Simulation summary

hydrogen-terminated silicon (111) surface (one H per topmost atom) after replacing 5.2 hydrogen atoms per square nanometer with chlorine, recoil ejection of SiCl from the surface, recoil: 8.998 eV to whole SiCl, direction: outward normal, Si-Si bonds to surface: 3, depth of group's Si below highest atom: 2.07 Å, cell: 1.15 nm², temperature: 0 K, one trajectory by r²SCAN molecular dynamics → force pulling the SiCl back (at 9.94 fs) 3.29 eV/Å, force pulling the SiCl back (at 20.82 fs) 4.69 eV/Å, force pulling the SiCl back (at 35.24 fs) 3.88 eV/Å, force pulling the SiCl back (at 50.64 fs) 2.15 eV/Å, force pulling the SiCl back (at 72.64 fs) 1.49 eV/Å, force pulling the SiCl back (at 99.04 fs) 0.54 eV/Å